Calculated properties

Calculations on cubic MnFe3 in Pm-3m, cubic ((001) biaxial strain, ε = +1%) with MACE-MPA-0 (machine-learned potential) yield a strain-induced change in total energy of 1.269 meV per atom and an average in-plane stress (tensile positive) of 1.804 GPa. Calculations on trigonal WMoS2Te2 in P3m1, trigonal with PBE+D3(BJ) yield a V/N of 20.4 Å³ per atom. With MACE-MPA-0 (machine-learned potential), we obtain for rhombohedral AuGaSe2 in R3m, rhombohedral a V/N of 27.4 Å³ per atom. Calculations on rhombohedral ordered Sc0.8In0.2N in R-3m, rhombohedral with DFT-PBE yield a formation enthalpy of -1.45 eV per atom.